Computed values

pristine W(100), one impact of a neutral 25 eV He atom, normal incidence, impact line 1.81 Å from one top W atom and 1.89 Å from another top W atom, slab at 0 K | PBEsol on r2SCAN geometries (remark: not checked against measurements; one trajectory, not a mean) | residual energy change ΔE (relaxed slab and departed species at rest minus unperturbed slab and free projectile) 1.48 eV
α-quartz SiO2(0001), bare and closed by Si–O–Si bridges, one impact of a neutral 25 eV Ar atom, 0 K slab, normal-incidence trajectory whose line lies 1.66 Å from one O at the top and 1.59 Å from another O 0.2 Å under the top | PBEsol on r2SCAN geometries (remark: not checked against measurements; a longer run might end differently; one trajectory, not a mean) | ΔE_final of the relaxed Ar-holding slab and everything that left it, at rest, relative to the untouched slab plus free Ar 2.05 eV
clean Si0.5Ge0.5(100) with the p(2×2) buckled-dimer reconstruction, one impact of a neutral 25 eV Ar atom, 0 K slab, normal-incidence trajectory whose line lies 0.80 Å from one Ge at the top and 1.81 Å from another Ge 1.5 Å under the top | PBEsol on r2SCAN geometries (remark: not checked against measurements; one trajectory, not a mean) | residual energy change ΔE (relaxed slab and departed species at rest minus unperturbed slab and free projectile) 1.51 eV
Mo(110), with half a layer of O in threefold hollows (2×1), one impact of a neutral 50 eV Ar atom, incident along the normal, aimed at a point 0.1 Å from the highest atom, which is O, on a line that passes 0.10 Å from O 1.1 Å above the top and 1.65 Å from Mo at the top, slab at 0 K | PBEsol on r2SCAN geometries (remark: not checked against measurements; one trajectory, not a mean) | residual energy change ΔE (relaxed slab and departed species at rest minus unperturbed slab and free projectile) 3.91 eV
Si(100)-(2×1) surface with all dimers doubly occupied by Cl (one per dimer atom), one impact of a neutral 35 eV Ar atom, incidence 0° from the normal, target 0.1 Å from the outermost atom, Cl, straight path 0.10 Å from Cl elevated 1.9 Å above the top and 0.67 Å from Si at the top, T_slab = 0 K | PBEsol on r2SCAN geometries (remark: not checked against measurements; not converged with the k-mesh; one trajectory, not a mean) | residual energy change ΔE (relaxed slab and departed species at rest minus unperturbed slab and free projectile) 8.00 eV